SnGeTe₂ [#160] by r2SCAN+rVV10 → atomic volume 29.5 Å3/atom
Li₂Zn₃S₄ [#115] by HSE06 hybrid DFT → theoretical minimum direct band gap 3.62 eV
10^20.56 cm⁻³ Zn-doped GaAs from growth at 1000 °C and anion share 0.7 by VASP (PBEsol) → log10 concentration at the solubility limit (at./cm³) 20.94, thermodynamic supersaturation -0.283 eV
GeO2, doped with 10^15 cm⁻³ Ga, grown at 1300 °C with anion share 1 and 10^0 bar of hydrogen, annealed at 1100 °C by our DFT code (r2SCAN) (remark: hydrogen from H2 or its compound with the anion, whichever gives it the lower chemical potential; an upper limit) → decimal logarithm of the compensation charge density in cm⁻³ 12
10^20.22 cm⁻³ Li-doped SnS from growth at 700 °C and anion share 1 by HSE (33% exact exchange) defect energies in mass action → log₁₀ of the free-hole density nh in cm⁻³ 20.23, decimal logarithm of the compensation charge density in cm⁻³ 17.27
HfNF(011) surface [#43] by r2SCAN meta-GGA → surface energy per unit area 1.08 J m-2
TlBiO2 [I-4m2] by HSE06 hybrid DFT → theoretical band-gap energy 1.12 eV
Sr₂MgH₆ [#164] by r2SCAN meta-GGA → ΔEf -0.54 eV per atom
Rh/AlP stack on (110) silicon (AlP thickness: 3 atomic layers) by GGA-PBEsol → log10 DOS at mid-gap 13.17 per eV and cm², work of separation W_sep 2.19 J m-2
laurionite-type Ba(OH)I by an optimally tuned hybrid with spin-orbit coupling → theoretical band-gap energy 6.53 eV
HfO2: monoclinic HfO2 with 1 Ti and 2 H added, and 1 Hf removed, structure 8948a8 by our DFT code (PBEsol) → ΔE vs. initial structure -1.93 eV
Sm₆Cu₁₆Al₇ [#225] by r2SCAN meta-GGA → atomic volume 16.4 Å3/atom
KMg2InCl6 [P4/mmm] by r2SCAN+rVV10 → theoretical minimum direct band gap 4.42 eV
Cu2O, doped with 10^19.6 cm⁻³ Na, grown at 1100 °C with anion share 1 and 10^−0.5 bar of hydrogen, annealed at 550 °C by HSE06 with PBEsol spin-orbit and vibrational shifts (remark: hydrogen from H2 or its compound with the anion, whichever gives it the lower chemical potential) → thermal ionisation energy of the acceptor 0.145 eV
CsSiN₂H [#15] by r2SCAN meta-GGA → atomic volume 15.9 Å3/atom
tantalum-decorated Σ5(310) boundary of cobalt by VASP (PBEsol) → grain boundary energy 0.438 J m-2, grain-boundary segregation energy E_seg -1.17 eV per solute, solute embrittlement potency (EP) -0.903 eV per solute, segregation energy for the most loosely bound solute -1.17 eV